IrSbBr6 (C2) was studied in r²SCAN+rVV10, where its formation energy equals -0.48 eV/atom.

RbHg2InTe4 (I222) was studied in r²SCAN+rVV10, where its formation energy equals -0.50 eV/atom.

Within r²SCAN+U+rVV10, dichromium pentoxide (P-1) is found to have a formation energy of -1.62 eV/atom.

Ga3CuCo2 (P4/mmm) was studied in r2SCAN, where its formation energy equals -0.12 eV/atom.

Pu3F8 (Pm-3m) was studied in r²SCAN+U, where its formation energy equals -4.01 eV/atom.

Ca3Au2Ge (Cmmm) was studied in r2SCAN, where its formation energy equals -0.74 eV/atom.

Within r2SCAN, Zn3PdTi12 (P4/mmm) is found to have a formation energy of -0.13 eV/atom.

Within r²SCAN+U, PbNiSe2O6 (Cmc2_1) is found to have a formation energy of -1.15 eV/atom.